Computed values

At the PBEsol level, monoclinic Cs2Se5 (C2/m, #12) (remark: doubtful) shows a hole conductivity effective mass (directional harmonic mean) of 0.540 m0. At the HSE06 level, D022 zirconium trialuminide shows a near-Fermi-level density of states (DOS, window half-width ≈ 0.2 eV) of 0.252 states/eV per atom and a mean Fermi speed of 8.185 10⁵ m/s. According to LAK, CoPdNi2Si4 (Pm) (+3% biaxial strain in the (001) plane) has a near-Fermi-level density of states (DOS, window half-width ≈ 0.2 eV) of 0.260 states/eV per atom. At the LDA level, Cd2ZnTe3 (P3m1) shows a volume of 30.6 A^3/atom. At the AM05 level, CaCoGe (Pnma) (at 6 GPa) shows a volume of 16.0 A^3/atom. According to MEAM (force field), Cr3Fe (Cmcm) (-2.4% biaxial strain in the (001) plane) has a volume of 11.5 A^3/atom. According to HSE06, tetragonal Cs2HfBr5I (I4mm, #107) has a calculated minimum direct band gap of 3.719 eV and a median of the energy distribution of optical transitions of 8.892 eV. According to evGW0@PBEsol, monoclinic BaGe2O3 (C2/c, #15) (at 2 GPa) has a calculated minimum direct band gap of 3.119 eV and a median of the energy distribution of optical transitions of 7.343 eV. According to optB88-vdW, tetragonal CsRbPtH4 (I-4m2, #119) (+2% uniaxial strain along [100]) has an E_strain of 0.245 meV per atom and a uniaxial tensile stress (negative in compression) of 0.178 GPa. According to TM, orthorhombic AuCuPdSn (Ama2, #40) has a near-Fermi-level density of states (DOS, window half-width ≈ 0.2 eV) of 0.377 states/eV per atom. According to r2SCAN, rhombohedral MgTcF6 (R-3, #148) (at 5 GPa) (remark: doubtful: the average over energy may be far from the value at the Fermi level itself, and can even change the other way) has a near-Fermi-level density of states (DOS, window half-width ≈ 0.2 eV) of 1.939 states/eV per atom. According to PET-OMat-S (machine-learned potential), rhombohedral MgHg3STe3 (R3m, #160) has a polycrystalline shear modulus in the Voigt-Reuss-Hill approximation of 12.65 GPa, a modulus of elasticity (Hill average) of 33.97 GPa, an elastic modulus C11 of 56.83 GPa, an elastic modulus C12 of 27.10 GPa, an elastic modulus C13 of 23.41 GPa and an elastic modulus C33 of 61.93 GPa. At the HISS level, monoclinic HfPd2Se6 (C2/m, #12) (+2% biaxial strain in the (010) plane) shows a calculated minimum direct band gap of 1.288 eV. At the B3LYP level, tetragonal K2ZnGeSe4 (P4/nbm, #125) shows a calculated E_g of 2.67 eV. According to r2SCAN+rVV10, a 2D sheet of TaSSe (remark: doubtful) has an electron work function of 5.88 eV. At the sX-LDA level, Ag4In4Se5S3 (P1) (-2% biaxial strain in the (001) plane) shows a calculated E_g of 1.18 eV. At the PBEsol level, Rb3KHg2Pb2 (Pm) shows a bulk modulus B_0 of 12 GPa. At the PBEsol level, Ba2SnBi2 (Ibam) shows a volume of 40.5 A^3/atom. According to r2SCAN, tetragonal HfVCoSi2 (I-4m2, #119) (remark: doubtful: it relaxed to a cell whose proportions differ from the given one's by over 8%) has a volume of 16.1 A^3/atom. At the r2SCAN level, NpSn3 (P4/mmm) (+1.5% biaxial strain in the (100) plane) shows a calculated E_g of 0.00 eV. Experimentally, unstrained NpSn3 (phase not stated) has a band gap of 0 eV (metallic, no gap). At the r2SCAN level, GaB3N4 (Imm2) shows a m_e* of 0.61 m0. According to r2SCAN+D3(BJ), monoclinic Zr3S4Te2 (C2/m, #12) has a volume of 26.5 A^3/atom. At the HSE06+D3(BJ) level, BiSF (P63mc) (on the lattice of BiSeF) shows a m_e* of 0.47 m0. According to PET-OMat-S (machine-learned potential), HfTi2Pt4Sb4 (Aem2) has a polycrystalline shear modulus in the Voigt-Reuss-Hill approximation of 49.16 GPa, a modulus of elasticity (Hill average) of 129.0 GPa, an ω_max(Γ) of the simulation cell of 256.7 cm^-1, a relative energy vs. I-42m ordering of -2.888 meV per atom, a Poisson's ratio (Voigt–Reuss–Hill average) of 0.312 and a longitudinal wave velocity of the polycrystalline aggregate of 4.149 km s⁻¹.